First-principles data

Within DFT-r2SCAN, a neutral B interstitial in CaLaCo4P4 (P4/mmm) (40-atom cell) is found to have a largest host-atom relaxation distance of 0.146 Å.

A (100)-oriented film of CoScZr$_{2}$ (thickness t ≈ 9 Å (ordered-cell indices), Ir substitution at the outermost Co sites) was studied in DFT-HSE06, where its magnetization M equals 0.0 Bohr magnetons per atom.